At the r2SCAN meta-GGA level, TiNiAs (space group F-43m) shows a shear modulus of 61 GPa and a Young's modulus of 163 GPa. At the r2SCAN meta-GGA level, Ta3C2 (space group P63/mmc) shows a shear modulus of 164 GPa and a Young's modulus of 413 GPa. At the r2SCAN meta-GGA level, SrRh4SbAs2 (space group P4/mmm) (no spin) shows a shear modulus of 43 GPa and a Young's modulus of 113 GPa. According to r2SCAN meta-GGA, BaIr2As2 (space group I4/mmm) has a shear modulus of 47 GPa and a Young's modulus of 120 GPa. At the r2SCAN meta-GGA level, NaBe2AlO4 (space group P-3m1) shows a shear modulus of 133 GPa and a Young's modulus of 319 GPa. At the DFT (PBE) level, CrP2 (space group Cmc21) (no spin) shows a shear modulus of 134 GPa and a Young's modulus of 316 GPa. According to r2SCAN meta-GGA, LiLa2AsO6 (space group R-3) has a shear modulus of 67 GPa and a Young's modulus of 171 GPa. At the r2SCAN meta-GGA level, ReO3-type ScF3 shows a shear modulus of 44 GPa and a Young's modulus of 115 GPa.